crystal; space group; system; functional; remark; result
monoclinic GaAlO3; -; -; DFT (PBE); -; mean electron mass 0.31 electron masses
Ti4NbN5; R-3m; neutral N vacancy (site 1 of 3), 40-atom cell, from the pure elements; r2SCAN meta-GGA; doubtful: it includes the strain energy of another functional's geometry; defect formation energy 2.15 eV
(010)-oriented PtTiSi2 surface; Pmn21, orthorhombic; 5.5 Å slab; r2SCAN meta-GGA; doubtful: it includes the strain energy of another functional's geometry; surface energy 1.72 J/m²
calcite CaCO3; R-3c; neutral Ca vacancy, 40-atom cell, from the pure elements; WC; doubtful: it includes the strain energy of another functional's geometry; defect formation energy 9.86 eV
(010)-oriented SnSiO4 surface; Cmmm, orthorhombic; 13.0 Å slab; r2SCAN meta-GGA; -; surface energy 1.40 J/m²
(100)-oriented α-Pt2Si surface; -; 7.9 Å slab; WC; -; density of states within about 0.2 eV of the Fermi level 0.546 states/eV per atom
LiOH; P4/nmm, tetragonal; atomically thin sheet, number of layers: 4; r²SCAN+D3(BJ); doubtful; mean spacing of the layers 4.144 Å
(11-20)-oriented Co3Ge2 surface; P-6m2, hexagonal; 3.9 Å slab; DFT (PBE); doubtful: it includes the strain energy of another functional's geometry; surface energy 1.40 J/m²